compound & symmetry & theory & remark & top zone-centre optical mode [cm⁻¹] \\
\hline
C10H10LiNO3 & C2 & r²SCAN+rVV10 & without LO-TO splitting & 3192 \\
Li2(OH)I & Pnma & r2SCAN meta-GGA & without LO-TO splitting & 3692 \\